Simulation summary

compound & space group & case & functional & remark & result \\
\hline
the reaction Mo(NH)(PF3)3* → Mo(PF3)3* + NH* on Mo/N-terminated β-Mo2N(001) & - & - & r²SCAN+rVV10//rev-vdW-DF2 & the same calculation in rev-vdW-DF2 missed its lab check & ETS − EIS, with the adsorbed reactant as initial state 0.62 eV \\
the gas-phase dissociative electron attachment e⁻ + BCl3(NCMe) → BCl3⁻ + MeCN & - & NCMe: acetonitrile & r²SCAN-D4//ωB97X-D3(BJ) & not checked against measurements & thermochemical onset at 0 K -0.31 eV \\
water-solvated [VO(C6H5O2)(OH)2] complex & - & tetrahedral, singlet, ligand bound by 1 phenolic O, protonated at phenolic O; ligand, in any protonation state: catecholate & B3LYP-D4/C-PCM with 12 explicit outer waters & - & mean bond length from V to the ligand's phenolic O 1.793 Å; V–oxo bond length (avg.) 1.591 Å; mean V–OH bond distance 1.752 Å; number of solute–H···OH₂ hydrogen bonds to the outer waters 3; no. of H-bonds accepted from outer H₂O 4 \\
monoclinic HfO2 & P2_1/c & N-vacancy pair (N_{O}–V_{O}), charge +3, on the O site with 3 Hf at 2.04 to 2.14 Å, atom: O with 1 N at 1.53 Å and 2 Hf at 2.06 to 2.17 Å, 1.5 Å from the defect & r²SCAN ΔSCF & such values missed their lab check & O 1s binding energy shift with respect to the corresponding site in the pristine bulk 2.11 eV; O 1s XPS chemical shift vs. the mean of all oxygen sites in the defect-free crystal 1.87 eV; O 1s initial-state CLS vs. the equivalent site in defect-free bulk 2.22 eV; final-state contribution to the O 1s core-level shift relative to the same site in the perfect crystal -0.11 eV \\
(111) surface of iridium carrying 1.0 F per nm² on the terrace & - & etch step *IrF5 + *F → IrF6(g) (the Ir is an adatom, and takes F from the terrace), 1.02 nm² surface cell & rev-vdW-DF2//r²SCAN+rVV10 & not checked against measurements; the open-shell product is less sure & overall reaction energy to the desorbed products 2.74 eV; desorption energy of the gaseous product from its lowest adsorbed form found 2.18 eV \\
clean Ru(0001) surface & - & surface Ru atom (bonded to H and 9 Ru, and to C of the adsorbate; level with the adsorbate-free surface's top heavy atom; one of 2 alike) beside reacted SiMe3(NHSiMe3) (split into C5H16NSi2 (on Ru) and CH3 (on Ru)), coverage = 0.99/nm2 & r²SCAN on r²SCAN+rVV10 geometries & other products may be lower & net Bader charge of the ruthenium atom in the ground state 0.04 e; q_Bader(Ru) with the core hole (hole charge included) -0.23 e \\
corundum (Al2O3) & - & Fe interstitial & r²SCAN with HSE06 band edges & a lower state may be missing; less sure for a partly filled d or f shell; an unsure finite-size correction; the carriers may be the host's own; a charge may not be stable; the host's gap may be too narrow & (4+/3+) CTL above the VBM 0.57 eV; (4+/3+) CTL below the CBM 7.54 eV \\
GaInO4Zn & R3m & substitutional Er impurity at the In site, ordered model, charge q = 0, n_def = 1×10²⁰ cm⁻³ & r²SCAN + T-matrix and Boltzmann transport & this method missed its lab check; the real, disordered material conducts heat much less well & mean defect scattering rate of 0.5 THz phonons 0.0046 ns⁻¹; mean defect scattering rate of 1 THz phonons 0.080 ns⁻¹; mean defect scattering rate of 1.5 THz phonons 0.86 ns⁻¹; mean defect scattering rate of 2 THz phonons 38 ns⁻¹; mean defect scattering rate of 3 THz phonons 22 ns⁻¹; mean defect scattering rate of 4 THz phonons 37 ns⁻¹ \\
wurtzite-structure Al0.75Sc0.25N with 4.17% of its cation sites occupied by La & - & zero external stress, single Al34Sc12La2N48 SQS cell, lowest-lying free (unconstrained) switching path found, 48-f.u. cell & HSE06 on r²SCAN+rVV10 geometries & not checked against measurements & transition-state energy for polarization switching, relative to the initial polar state 65.3 meV per formula unit \\
one Cs atom on a free-standing 1H-MoS2 sheet with a MoS3 vacancy complex cut from the top side, three S neighbours of the missing Mo being absent & - & - & RPBE on r²SCAN+rVV10 geometries & not checked against measurements & Ea for penetration of the sheet from above, from the landing site 5.41 eV; out-of-plane diffusion barrier across the sheet from the bottom side, from the landing site 5.40 eV \\
SiO2/Si(001) interface (model 2) & - & Si dangling bond (backed by three Si, a centre of the Pb family) near the interface, 1.2 Å into the Si from interface 2, total charge 0, reaction: Si• + H2 → Si-H + H & HSE06 + transition-state theory with a kT/h prefactor & one path at one site in one model; the released atom ends up bonded, not free; this method missed its lab check & log₁₀ of the forward reaction rate (s⁻¹) including zero-point energy at 125 °C 8.0; log₁₀ of the forward reaction rate (s⁻¹) including zero-point energy at 400 °C 10.3; common logarithm of the zero-point-corrected back-reaction rate in s⁻¹ at 125 °C 6.6; common logarithm of the zero-point-corrected back-reaction rate in s⁻¹ at 400 °C 9.4 \\
sphalerite SeZn & - & substitutional In impurity at the Zn site, dopant-favourable growth limit, (Δμ_In, Δμ_Zn) = (0, -0.34) eV with respect to the elements & r²SCAN with HSE06 band edges + a hydrogenic model with r²SCAN's band mass & not checked against measurements & defect formation energy ΔHD,q (q = 0, EF = EV) 1.28 eV \\
third transition state in the aqueous cleavage of the Si-O bond of Si(OSiH3)F2-OSiH3 (a cluster model of SiO2) by water (helped by acetic acid) & - & 3 further explicit waters, etchant at 1 mol/L, associative path; at this point: H transfer & B3LYP-D4/C-PCM & - & r(Si–O_leaving) 1.831 Å; absolute value of the imaginary frequency 484 cm-1 \\
wurtzite-structure Ga0.75Sc0.25N with 12.5% of its cation sites occupied by B & - & fully relaxed Ga30Sc12B6N48 supercell, one special quasi-random structure & r²SCAN+rVV10 & not checked against measurements & √(C33^D/ρ) 7.45 km/s \\
a-SiO2 with a surface OH coverage of 4.1 per nm² & - & reaction O-H* + RuCpEt(CO)2 → O-RuEt(CO)2* + CpH (RuCpEt(CO)2 = dicarbonyl(cyclopentadienyl)(ethyl)ruthenium), 1.45 nm² surface unit cell, gas-phase pressure of 10 Pa & transition-state theory on ωB97M-V//r²SCAN+rVV10 & r2SCAN+rVV10 missed its lab check on sticking probabilities; one patch of a glass that a learned potential made; the adsorbed and transition states count from slightly different forms of the surface; the reference surface relaxed to a lower form; the slab has a lower form; with estimated vibrations & decadic logarithm of the rate coefficient in s⁻¹ for reaction out of the adsorbed state at 250 °C -0.7 \\
gaseous GaO⁺ & - & triplet, cation of: gallium monoxide & PBE0-D3(BJ)//ωB97X-D3(BJ) & the singlet is spin-contaminated, so the true gap is probably about twice this & singlet–triplet splitting ΔEST (singlet minus triplet, no ZPE) 0.32 eV \\
CH3CH2OH adsorbed on the Mo(110) surface precovered with 10.7 × 10^14 F atoms/cm² & - & surface cell area 1.12 nm² & r²SCAN+rVV10//rev-vdW-DF2 & the same calculation in rev-vdW-DF2 missed its lab check on clean surfaces; the layer has a lower arrangement that the search missed & surface binding energy of the adsorbate, Eb (negative if bound) -1.30 eV; adsorption energy penalty vs. the clean surface (positive = weaker binding) -0.23 eV \\
4H-SiC & P63mc & P on Si's site next to interstitial F, 4H polytype, charge 0, on the Si site with 4 C at 1.88 to 1.89 Å, atom: C with 1 P at 1.85 Å, 3 Si at 1.87 to 1.98 Å and 1 F at 2.24 Å, 1.8 Å from the defect & DFT-r2SCAN & - & net Bader charge on C in the ground state -2.33 e; change in C Bader charge relative to the perfect crystal 0.40 e \\
amorphous indium zinc oxide with an atomic In:Zn ratio of 1:3 & - & O atom (bonded to 2 In and 2 Zn; 3.42 Å from the defect) at an O vacancy holding one H (charge -1; as H on metal; the missing O was bonded to 1 In and 3 Zn; nearest metals Zn at 1.5 Å, Zn at 2.0 Å, Zn at 2.1 Å, In at 2.1 Å and In at 3.5 Å) & HSE06 on r²SCAN geometries & such values missed their lab check; a learned potential made the glass; it may ionize in a larger cell; metals trap two of the electrons, and in HSE06 such forms are almost never as stable as charge +1 & C_Q(¹⁷O) -1.58 MHz \\
gaseous SiMe2(OEt)2 & - & name: diethoxydimethylsilane & PBE0-D3(BJ)//ωB97X-D3(BJ) & not checked against measurements & ionization energy without geometry relaxation 9.46 eV; IE_ad 8.95 eV \\
Al7N8Sc & Cm & substitutional La impurity at the Sc site, chemically ordered alloy & DFT-r2SCAN & - & lanthanum Bader net charge at a total defect charge of 0 1.78 e \\
NiSi & Pnma & substitutional P impurity at the Si site & r²SCAN + defect scattering theory & not checked against measurements & average residual resistivity per at.% over crystal directions, dilute limit 2.47 μΩ cm per at.%; specific residual resistivity along the a axis (dilute limit) 1.95 μΩ cm per at.%; residual resistivity increase per at.% of defects along [010], dilute limit 2.69 μΩ cm per at.%; c-axis residual resistivity per atomic percent in the dilute limit 2.78 μΩ cm per at.% \\
monoclinic β-Ga2O3 (C2/m) with 5.56% of the O atoms replaced by Br (3.2×10²¹ cm⁻³) & - & periodic array of neutral dopants, site beside 3 Ga (1 of them tetrahedral), at the undoped r2SCAN lattice, no spin-orbit coupling & TASK on r²SCAN geometries & the same calculation in HSE06 missed its lab check; forms that distort the whole host were lower; the mass is rough, as the band is strongly mixed & m*e,opt 0.681 m_0; bare free-carrier plasmon energy 2.53 eV \\
anti-aligned SnS2 bilayer in the AbC AcB registry & - & εxx = εyy = -2%, atomic planes listed from the bottom, A/B/C for anions and a/b/c for cations & r²SCAN+rVV10 & not checked against measurements & calculated energy gap 1.77 eV \\